Computed values

## rhombohedral PdAu [R-3m, No. 166]
rSCAN results
remark: doubtful
D(E) averaged from about 0.2 eV below to about 0.2 eV above E_F: 0.544 states/eV per atom

## monoclinic Hg2P3Cl(0 0 1) [C2/c, No. 15], 3.7 Å film
PBE+D3 results
remark: doubtful: it includes the strain energy of another functional's geometry
surface energy per unit area: 0.53 J/m^2

## monoclinic La2ScInO6(0 1 0) [P21/c, No. 14], 8.8 Å film
r2SCAN+rVV10 results
remark: doubtful: it includes the strain energy of another functional's geometry
surface energy per unit area: 1.42 J/m^2

## rhombohedral Hf2CO(10-10) [R-3m, No. 166], 3.7 Å film
DFT-PBEsol results
average nearest-neighbor distance: 2.091 Å
film thickness measured between the outermost atomic centers: 3.827 Å
minimum interatomic distance: 1.988 Å

## FeB-type titanium monosilicide(1 0 0), 6.5 Å film
DFT-PBEsol results
electron work function: 3.01 eV

## rhombohedral AuAg(10-10) [R-3m, No. 166], 6.8 Å film
WC results
remark: doubtful: it includes the strain energy of another functional's geometry
surface energy per unit area: 1.11 J/m^2

## NiZnSe2 [R-3m], (11-20) surface, 3.6 Å film
MACE-MPA-0 (machine-learned potential) results
surface energy per unit area: 0.27 J/m^2

## In4Te3S, sheet
DFT-PBEsol results
calculated band-gap energy: 1.31 eV